{"compound": "Mo₂S₅ (molybdenum sulfide)", "space_group": "Cm, #8", "method": "r²SCAN+rVV10", "calculated density [g/cm3]": 4.05, "signed distance to the hull of all other phases (positive above) [meV/atom]": 17, "cohesive energy Ec [eV per atom]": 4.75}
{"compound": "Mn-Ir-Al compound Mn₄IrAl", "space_group": "Amm2, #38", "method": "DFT (r2SCAN)", "calculated density [g/cm3]": 8.68, "signed distance to the hull of all other phases (positive above) [meV/atom]": 37, "cohesive energy Ec [eV per atom]": 4.29, "total density of states (TDOS) at EF [per eV per atom]": 0.50}
{"compound": "Be₃SiB₂", "space_group": "I4̄2d, #122", "method": "DFT (r2SCAN)", "calculated density [g/cm3]": 2.48, "cohesive energy Ec [eV per atom]": 4.80}
{"compound": "Li₂Hg₂O₄", "space_group": "P1̄, #2", "method": "DFT (r2SCAN)", "calculated density [g/cm3]": 7.85, "cohesive energy Ec [eV per atom]": 2.83}
{"compound": "Fe-Co-Pt compound FeCoPt₂", "space_group": "P4/mmm, #123", "method": "DFT (r2SCAN)", "calculated density [g/cm3]": 15.36, "signed distance to the hull of all other phases (positive above) [meV/atom]": -27, "cohesive energy Ec [eV per atom]": 5.48, "total density of states (TDOS) at EF [per eV per atom]": 0.42}
{"compound": "wurtzite HgSe", "method": "DFT (r2SCAN)", "calculated density [g/cm3]": 7.85, "signed distance to the hull of all other phases (positive above) [meV/atom]": 9, "cohesive energy Ec [eV per atom]": 1.75, "total density of states (TDOS) at EF [per eV per atom]": 0.01, "lab value": "HgSe (F-43m): density = 8.25 g/cm³ (300 K), cohesive energy = 344 kJ/mol (heats of formation)"}
{"compound": "NiGa₂Nb₈Te₈ (nickel gallium niobium telluride)", "space_group": "I222, #23", "method": "r²SCAN+rVV10", "calculated density [g/cm3]": 6.99, "signed distance to the hull of all other phases (positive above) [meV/atom]": 25, "cohesive energy Ec [eV per atom]": 4.99, "total density of states (TDOS) at EF [per eV per atom]": 0.54}
{"compound": "LaScC₂ (lanthanum scandium carbide)", "space_group": "C2/m, #12", "method": "DFT (r2SCAN)", "calculated density [g/cm3]": 4.98, "signed distance to the hull of all other phases (positive above) [meV/atom]": 29, "cohesive energy Ec [eV per atom]": 6.22, "total density of states (TDOS) at EF [per eV per atom]": 0.43}
{"compound": "Be₂Al₆O₁₁ (beryllium aluminum oxide)", "space_group": "P2₁, #4", "method": "DFT (r2SCAN)", "calculated density [g/cm3]": 3.67, "signed distance to the hull of all other phases (positive above) [meV/atom]": 52, "cohesive energy Ec [eV per atom]": 6.38}
{"compound": "LaTa₂NbN₆ (lanthanum tantalum niobium nitride)", "space_group": "C2/m, #12", "method": "DFT (r2SCAN)", "calculated density [g/cm3]": 8.34, "signed distance to the hull of all other phases (positive above) [meV/atom]": 105, "cohesive energy Ec [eV per atom]": 6.74}
{"compound": "YCo₂GaO₅ (yttrium cobalt gallium oxide)", "space_group": "P6₃/mmc, #194", "method": "DFT (r2SCAN)", "calculated density [g/cm3]": 5.39, "signed distance to the hull of all other phases (positive above) [meV/atom]": 85, "cohesive energy Ec [eV per atom]": 5.53}
{"compound": "Sb₂Te₃", "space_group": "Pbcn, #60", "method": "DFT (r2SCAN)", "calculated density [g/cm3]": 5.81, "signed distance to the hull of all other phases (positive above) [meV/atom]": 85, "cohesive energy Ec [eV per atom]": 2.42, "lab value": "Sb2Te3 (R-3m): density = 6.44 g/cm³ (298 K), cohesive energy = 2.53 eV per atom (heats of formation)"}